Computed values

surface reaction CH₃CH₂CH₂CH₃_ads → CH₃CH₂CH₂CH₂_ads + H_ads on single-crystal Co(0001) | rev-vdW-DF2 (remark: not checked against measurements) | reaction energy (each species adsorbed separately) -0.03 eV
single Fe adatom on bare Ti-terminated TiN(111) | transition-state theory on rev-vdW-DF2 (remark: the same calculation in r2SCAN+rVV10 missed its lab check on barriers; the program warned about an electronic state; functionals disagree on its spin) | rate per path of hopping in the easiest direction (25 °C) 5.9e+09 s⁻¹ | rate per path of hopping in the easiest direction (100 °C) 2e+10 s⁻¹ | rate per path of hopping in the easiest direction (250 °C) 7.7e+10 s⁻¹
ring opening of adsorbed cyclo[C(C)CCHCHCH] to CCHCHCHCC* on Rh(211) | RPBE//rev-vdW-DF2 | activation barrier from the adsorbed reactant 0.72 eV
NaAuGe [Imm2], r²SCAN geometry, a < b < c setting | DFT (r2SCAN) | mean Fermi velocity 8.44 ×10⁵ m/s
a 2-atom Cu cluster on α-cristobalite SiO2(101) with 4.9 Cl per nm², unreacted with the surface | r2SCAN+rVV10 (remark: this method missed its lab check) | energy of the heaped or upright form less the flat-lying form 0.42 eV
gaseous InH(NEt2)⁺, singlet, cation of: (diethylamido)hydridoindium | ωB97X-D3(BJ) | In-H distance (center to ligand) 1.648 Å | In-N distance 1.929 Å | H-In-N angle 180 degrees
[Cu(CH₄N₂O)(H₂O)₅]²⁺(aq), octahedral, doublet, ligand bound by 1 carbonyl O; ligand, in any protonation state: urea | ωB97M-V/SMD//B3LYP-D4 with no outer waters | HOMO energy -10.456 eV | LUMO energy (may be a diffuse state) -0.981 eV | continuum solvation energy -841.8 kJ/mol | dipole moment (about the center of mass) 4.24 D
cyclo[C(CH₃)(SiCl₂)CHCHCHCH]* → cyclo[C(CH₃)(SiCl)CHCHCHCH]* + Cl* on the Sc/Si-terminated ScSi(010) surface (axes c < a < b) | RPBE//rev-vdW-DF2 (remark: not checked against measurements; the program warned about an electronic state) | reaction energy (each species adsorbed separately) 0.36 eV